DFT results

DFT-PBEsol gives a (100) slab of ordered Sc0.8Al0.2N (C2/m) (9.0 Å film) a surface energy of 3.6 J/m². PET-MAD-S 1.6 (machine-learned potential) gives the (010) surface of WMo4 (Fmmm) (6.7 Å film) a surface energy of 3.1 J/m². In experiments on Mo (bcc, Im-3m), the mean surface energy is 2.2 J/m². PBE+rVV10L predicts that a (110) slab of molybdenum (Mo) (Im-3m) (13.4 Å film) (remark: doubtful: it includes the strain energy of another functional's geometry) has a surface energy of 3.2 J/m². PBE+D3(BJ) gives a (11-20) slab of Ag1 Al1 (R-3m) (5.8 Å film) (remark: doubtful: it includes the strain energy of another functional's geometry) a surface energy of 1.3 J/m². DFT-PBEsol gives a (110) slab of Heusler NbRu2Al (6.5 Å film) a surface energy of 2.8 J/m². When the (110) surface of GaP (F-43m) is measured, the surface energy is 0.94 J/m² ((110) face, fracture energy, fracture experiments). DFT-PBEsol gives a (110) slab of cubic gallium phosphide (5.8 Å film) a surface energy of 0.9 J/m². DFT-r2SCAN predicts that a (110) slab of CsCl-type cesium iodide (Pm-3m) (16.5 Å film) (remark: doubtful: it includes the strain energy of another functional's geometry) has a surface energy of 0.1 J/m². DFT-PBE predicts that the (100) surface of CsCNS (Pnma) (4.0 Å film) has a surface energy of 0.1 J/m². DFT-PBEsol gives the (11-20) surface of In2Al3Sb5 (R3m) (8.9 Å film) a surface energy of 0.5 J/m². DFT (LDA) predicts that a (010) slab of titanium orthosilicate (TiSiO4) (Cmmm) (6.4 Å film) (remark: doubtful: it includes the strain energy of another functional's geometry) has a surface energy of 1.2 J/m². optB88-vdW predicts that a (010) slab of Ir1 Ni1 Si2 (Pmn2_1) (10.5 Å film) (remark: doubtful: it includes the strain energy of another functional's geometry) has a surface energy of 2.6 J/m². PET-OMat-S (machine-learned potential) predicts that a (100) slab of ordered PtGe0.5Si0.5 (Pmn2_1) (5.5 Å film) has a surface energy of 1.2 J/m². PET-OMat-S+D3(BJ) (machine-learned potential) gives the (010) surface of CsRbSiBrI5 (Imm2) (15.9 Å film) a surface energy of 0.2 J/m². MACE-MPA-0 (machine-learned potential) predicts that the (110) surface of L10 NiCu (P4/mmm) (5.2 Å film) has a surface energy of 1.8 J/m². DFT-PBE gives a (100) slab of D023 zirconium trialuminide (6.0 Å film) (remark: doubtful: it includes the strain energy of another functional's geometry) a surface energy of 1.8 J/m². PW91 predicts that a (001) slab of rock-salt hafnium nitride (11.2 Å film) (remark: doubtful: it includes the strain energy of another functional's geometry) has a surface energy of 1.4 J/m². DFT-PBEsol gives a (11-20) slab of ordered GeS0.5Te0.5 (R3m) (6.0 Å film) a surface energy of 0.4 J/m². Measurements on MgO (Fm-3m) find a surface energy of 1.2 J/m² (single crystal, solid-vapour). DFT-PBE gives a (110) slab of magnesium oxide (MgO) (Fm-3m) (4.5 Å film) a surface energy of 2.3 J/m². PET-OMat-S (machine-learned potential) predicts that a (010) slab of ordered Mg0.6Cd0.4O (Immm) (8.9 Å film) has a surface energy of 0.6 J/m². When Al (Fm-3m) is measured, the mean surface energy is 1.08 J/m² (polycrystal). EAM (force field) gives a (10-10) slab of hexagonal close-packed aluminum (19.7 Å film) a surface energy of 0.9 J/m². r2SCAN+rVV10 predicts that a (11-20) slab of Pb1 Se2 Ta1 (P-6m2) (6.8 Å film) (remark: doubtful: it includes the strain energy of another functional's geometry) has a surface energy of 1.0 J/m². DFT (LDA) gives a (100) slab of B2 Co1 Ni1 (Pmn2_1) (8.9 Å film) (remark: doubtful: it includes the strain energy of another functional's geometry) a surface energy of 3.3 J/m². DFT-PBEsol gives a (010) slab of monoclinic niobium ditelluride (C2/m) (3.6 Å film) a surface energy of 0.7 J/m². PET-MAD-S 1.6 (machine-learned potential) gives the (100) surface of NbWO4 (Cmmm) (10.4 Å film) a surface energy of 1.9 J/m².